Calculated properties

| Crystal | Space group | Functional | Magnetization M [Bohr magnetons per atom] |
|---|---|---|---|
| NaCu2VO4 | I-42m, no. 121 | r2SCAN+U+rVV10 | 0.00 |
| Li6TiSi | P4/nmm, no. 129 | r2SCAN | 0.00 |
| Bi2ZnTiO6 (bismuth zinc titanate) | R3, no. 146 | r2SCAN+D4 | 0.00 |
| V2CoGeSb | P-6m2, no. 187 | r2SCAN | 0.00 |